Calculated properties

[TASK] ordered Cd0.8Hg0.2S (R3m): directionally averaged hole effective mass (harmonic mean) = 0.424 m_e
[DFT (PBEsol)] CoAg7 (I4/mmm) (remark: not the ground state): E_f = 0.18 eV per atom
[r2SCAN meta-GGA] Hg3In3As2PSe3 (Cm) (remark: doubtful: the gap is so narrow that the bands may be crossed or inverted): computed energy band gap = 0.05 eV
[BEEF-vdW] YNiRh (P-6m2), lattice parameters set to YNiCu values: density of states N(E) averaged over approximately E_F ± 0.2 eV = 0.401 states/eV per atom, average v_F = 2.424 10⁵ m/s, largest on-site spin moment = 0.000 μB